{"compound": "CF₂ adsorbate on GaN(0001) with H atop three out of four surface Ga atoms", "system": "coverage 0.95 per nm², reacted: CHF2 (with H from the surface, on Ga)", "method": "rev-vdW-DF2//r2SCAN+rVV10", "remark": "not checked against measurements; the slab has an unscreened polarization field; other products may be lower", "reactive chemisorption energy, gas-phase reference (negative = exothermic) [eV]": -2.62}
{"compound": "Si2H6 adsorbed on Si(111), with one Cl on each top Si atom", "system": "coverage 0.87 per nm², reacted: split into SiH3 (on Si) and SiH3Cl (with Cl from the surface, unbound), 1 Si-Si bond opened", "method": "rev-vdW-DF2//r2SCAN+rVV10", "remark": "not checked against measurements; other products may be lower", "reactive chemisorption energy, gas-phase reference (negative = exothermic) [eV]": -0.48}
{"compound": "AlEt3 adsorbed on Ge(100)-(2×1), with one OH and one H on each dimer, and every OH on the same side of the row", "system": "coverage 0.78 per nm², reacted: split into AlC4H11O (with OH from the surface, on O) and C2H5 (on Ge), 1 Al-C bond opened", "method": "RPBE-D3//r2SCAN+rVV10", "remark": "not checked against measurements; counts from the monomer, though the vapour can be largely dimers; other products may be lower", "reactive chemisorption energy, gas-phase reference (negative = exothermic) [eV]": -2.46}
{"compound": "SiH2Cl2 adsorbed on bare Nb(110)", "system": "coverage 0.81 per nm², reacted: split into SiH (on Nb), H (on Nb) and 2 × Cl (on Nb), 1 Si-H and 2 Si-Cl bonds opened", "method": "r2SCAN+rVV10", "remark": "this method missed its lab check; other products may be lower", "reactive chemisorption energy, gas-phase reference (negative = exothermic) [eV]": -6.14}
{"compound": "ZrCl₄/a-Al₂O₃, clean amorphous surface", "system": "coverage 0.90 per nm², reacted: split into ZrCl3 (on Al and O) and Cl (on Al), 1 Zr-Cl bond opened", "method": "HSE06-D3//r2SCAN+rVV10", "remark": "not checked against measurements; one small patch, and a learned potential made the glass; other products may be lower", "reactive chemisorption energy, gas-phase reference (negative = exothermic) [eV]": -3.43}
{"compound": "BCl₃/IrO₂(110), clean surface", "system": "coverage 0.83 per nm², reacted: split into BCl2 (on Ir and O) and Cl (on Ir), 1 B-Cl bond opened", "method": "r2SCAN+rVV10", "remark": "this method missed its lab check; the thin slab distorts; other products may be lower", "reactive chemisorption energy, gas-phase reference (negative = exothermic) [eV]": -3.98}
{"compound": "clean monoclinic HfO₂(001) substrate after F₂ adsorption", "system": "coverage 0.95 per nm², reacted: split into 2 × F (on Hf), 1 F-F bond opened", "method": "ωB97M-V//r2SCAN+rVV10", "remark": "not checked against measurements; the surface is metastable, as it has a lower form", "reactive chemisorption energy, gas-phase reference (negative = exothermic) [eV]": -6.67}
{"compound": "OH/WC(0001) (W-terminated, clean)", "system": "coverage 1.14 per nm², reacted: split into O (on W) and H (on W), 1 O-H bond opened", "method": "rev-vdW-DF2", "remark": "the same calculation in r2SCAN+rVV10 missed its lab check; other products may be lower", "reactive chemisorption energy, gas-phase reference (negative = exothermic) [eV]": -5.85}
{"compound": "O₂ adsorbate on 4H-SiC(000-1) with a complete C–H termination layer", "system": "coverage 1.02 per nm², reacted: O2H (with H from the surface, on C)", "method": "rev-vdW-DF2//r2SCAN+rVV10", "remark": "not checked against measurements; other products may be lower", "reactive chemisorption energy, gas-phase reference (negative = exothermic) [eV]": -0.49}
{"compound": "MoCl5 adsorbed on hydroxylated bixbyite Y2O3(111), with 3.1 bridging OH per nm²", "system": "coverage 0.52 per nm², reacted: split into MoOCl4 (with O from the surface, on Y) and Cl (on Y), 1 Mo-Cl bond opened", "method": "ωB97M-V//r2SCAN+rVV10", "remark": "not checked against measurements; other products may be lower", "reactive chemisorption energy, gas-phase reference (negative = exothermic) [eV]": -4.87}
{"compound": "SiH3(NMe2)/Ru(10-10) adsorption system with no coadsorbates", "system": "coverage 1.09 per nm², reacted: split into SiC2H6N (on Ru) and 3 × H (on Ru), 3 Si-H bonds opened", "method": "r2SCAN+rVV10", "remark": "this method missed its lab check", "reactive chemisorption energy, gas-phase reference (negative = exothermic) [eV]": -4.75}